amorphous HfO2 surface with an OH density of 6.7 nm⁻², reaction SiMe2(C2H4CF3)(NMe2) → SiMe2(C2H4CF3)* + NMe2* (SiMe2(C2H4CF3)(NMe2) = (dimethylamino)dimethyl(3,3,3-trifluoropropyl)silane), 1.19 nm² periodic slab, gas held at 10 Pa by transition-state theory on rev-vdW-DF2//r2SCAN+rVV10 (remark: this method missed its lab check on sticking probabilities; one patch of a glass that a learned potential made; other bonds change too; the product can fall back, so it assumes a further step that takes 1 s; the saddle covers only part of the step; with estimated vibrations) => log10 of the net turnover frequency in s⁻¹ at 150 °C, neglecting competing reactions -14.5, log10 of the net turnover frequency in s⁻¹ at 250 °C, neglecting competing reactions -15.0, log10 of the net turnover frequency in s⁻¹ at 350 °C, neglecting competing reactions -15.3, log10 of the net turnover frequency in s⁻¹ at 450 °C, neglecting competing reactions -15.5